{"formula": "indium monosulfide", "sg": "C2/m", "case": "+1% equibiaxial strain in (001)", "xc": "PBE+D3(BJ)", "conduction-band effective mass [mₑ]": 0.26, "expt.": "unstrained InS (orthorhombic, Pnnm): electron mass = 0.4 m_e"}
{"formula": "GaAlSb₂", "sg": "Cm", "case": "uniaxial [001] strain of -1.6%", "xc": "r2SCAN+rVV10", "conduction-band effective mass [mₑ]": 0.13}
{"formula": "K₃TaNb₂O₉", "sg": "P4mm", "case": "+3% [110]/[001] shear strain", "xc": "DFT (PBEsol)", "remark": "doubtful: the cells may differ in a second way, such as a distortion that only some of them made, so their differences needn't come from the stated change", "conduction-band effective mass [mₑ]": 0.53}
{"formula": "LiZnP", "sg": "F-43m", "case": "+0.75% uniaxial strain along [110]", "xc": "WC", "remark": "doubtful", "conduction-band effective mass [mₑ]": 0.32}
{"formula": "thortveitite (scandium disilicate)", "sg": "C2/m", "case": "+2% equibiaxial strain in (001)", "xc": "DFT (PBEsol)", "conduction-band effective mass [mₑ]": 1.94}
{"formula": "Y2ScInN4", "sg": "I-4m2", "case": "+4.5% biaxial strain in the (001) plane", "xc": "PW91", "conduction-band effective mass [mₑ]": 0.38}
{"formula": "In6Al2P7As", "sg": "P3m1", "xc": "r2SCAN+rVV10", "conduction-band effective mass [mₑ]": 0.11}
{"formula": "germanium difluoride", "sg": "Pnma", "case": "-0.75% equibiaxial strain in (001)", "xc": "revPBE+D3(BJ)", "conduction-band effective mass [mₑ]": 1.02}
{"formula": "Na₆S₅O", "sg": "P31m", "case": "biaxially strained by +3.6% in the (0001) plane, cell otherwise fixed", "xc": "mBJ", "conduction-band effective mass [mₑ]": 0.42}
{"formula": "LaLuAl₂O₆", "sg": "I-42m", "case": "+2% [110] uniaxial strain, lateral dimensions fixed", "xc": "r2SCAN+rVV10", "conduction-band effective mass [mₑ]": 0.73}
{"formula": "tin(IV) nitride", "sg": "I-43d", "xc": "GLLB-SC", "conduction-band effective mass [mₑ]": 0.12}
{"formula": "CdZnTe₂", "sg": "P3m1", "case": "+1.6% equibiaxial strain in (0001)", "xc": "DFT (PBE)", "conduction-band effective mass [mₑ]": 0.06}
{"formula": "Pb₃ZrTi₂O₉", "sg": "Cmmm", "case": "at p = 5 GPa", "xc": "DFT (PBEsol)", "conduction-band effective mass [mₑ]": 0.66}
{"formula": "lanthanum scandate", "sg": "P3m1", "xc": "DFT (PBEsol)", "conduction-band effective mass [mₑ]": 1.02}
{"formula": "tetragonal perovskite PTO", "xc": "MS2", "remark": "doubtful", "conduction-band effective mass [mₑ]": 0.83}
{"formula": "carobbiite (potassium fluoride)", "case": "at p = 4 GPa", "xc": "DFT (r2SCAN)", "conduction-band effective mass [mₑ]": 0.53}
{"formula": "NaLiP₂Se₄", "sg": "Cm", "case": "cell parameters taken from NaLiAs₂Se₄", "xc": "mBJ", "conduction-band effective mass [mₑ]": 0.12}
{"formula": "NaLaHf₂O₆", "sg": "I-42m", "case": "-1% equibiaxial strain in (110)", "xc": "DFT (PBE)", "remark": "doubtful", "conduction-band effective mass [mₑ]": 1.26}
{"formula": "WMoS₄", "sg": "Pm", "case": "-0.5% equibiaxial strain in (001)", "xc": "GFN1-xTB (tight binding)", "remark": "doubtful", "conduction-band effective mass [mₑ]": 0.85}
{"formula": "anatase-type zirconium dioxide", "xc": "rev-vdW-DF2", "conduction-band effective mass [mₑ]": 0.62}
{"formula": "MgCdZn₄O₆", "sg": "R3", "xc": "PW91", "conduction-band effective mass [mₑ]": 0.18}
{"formula": "ScB7N8", "sg": "Cm", "case": "+3% uniaxial strain along [010]", "xc": "PBE+D3(BJ)", "conduction-band effective mass [mₑ]": 1.11}
{"formula": "In₃AlO₆", "sg": "R3", "case": "uniaxial [0001] strain of -2.4%", "xc": "DFT (PBE)", "conduction-band effective mass [mₑ]": 0.20}
{"formula": "Ca4HfN4", "sg": "P-1", "case": "-2% biaxial strain in the (100) plane", "xc": "DFT (r2SCAN)", "conduction-band effective mass [mₑ]": 0.43}